{"formula": "L12 FeNi3", "xc": "PBEsol", "minimum optical phonon frequency ω_min at the Γ point (imaginary modes negative) [1/cm]": 209.7}
{"formula": "Br2Mg", "case": "2D slab", "xc": "PET-OMat-S (machine-learned potential)", "minimum optical phonon frequency ω_min at the Γ point (imaginary modes negative) [1/cm]": 86.41}
{"formula": "rhombohedral Si2VZr", "sg": "R-3m, no. 166", "xc": "PET-MAD-S 1.6 (machine-learned potential)", "remark": "doubtful: it relaxed to a cell whose proportions differ from the given one's by over 8%", "minimum optical phonon frequency ω_min at the Γ point (imaginary modes negative) [1/cm]": 204.8}
{"formula": "rock-salt BrTl", "sg": "Fm-3m, no. 225", "case": "+2.4% uniaxial strain along [001], other dimensions held", "xc": "PBEsol", "minimum optical phonon frequency ω_min at the Γ point (imaginary modes negative) [1/cm]": 44.17, "average ε∞": 5.207, "measured": "unstrained BrTl (Pm-3m): electronic permittivity 5.4 (from n squared)"}
{"formula": "rutile SnO2", "sg": "P42/mnm", "case": "+3% uniaxial strain along [001], other dimensions held", "xc": "MACE-MPA-0 (machine-learned potential)", "minimum optical phonon frequency ω_min at the Γ point (imaginary modes negative) [1/cm]": 129.4}
{"formula": "S4VW", "case": "2D slab, +1.6% biaxial strain in its plane", "xc": "r2SCAN", "minimum optical phonon frequency ω_min at the Γ point (imaginary modes negative) [1/cm]": 149.0}
{"formula": "rhombohedral AlInO6Zn3", "sg": "R3m, no. 160", "case": "+1% uniaxial strain along [0001]", "xc": "r2SCAN", "minimum optical phonon frequency ω_min at the Γ point (imaginary modes negative) [1/cm]": 55.39}
{"formula": "CuPt-ordered Ga2PAs", "sg": "R3m", "case": "+1.6% uniaxial strain along [0001]", "xc": "PBE", "minimum optical phonon frequency ω_min at the Γ point (imaginary modes negative) [1/cm]": 70.97}